Computed values

With r2SCAN, we obtain for an In atom (bonded to 5 O; 3.52 Å from the defect) at an O vacancy holding two H (charge +2; as one H on metal and a hydroxyl; the missing O was bonded to 2 Ga and 1 Zn; nearest metals Ga at 1.8 Å, Zn at 2.0 Å, Ga at 2.7 Å, Zn at 3.1 Å and Zn at 3.6 Å) in reduced-density amorphous InGaZnO₄ (ρ = 5.24 g cm⁻³) (remark: such values missed their lab check, which had only other elements; a learned potential made the glass) a quadrupole coupling C_Q of ¹¹⁵In of 162 MHz and a field-gradient asymmetry η of 0.81.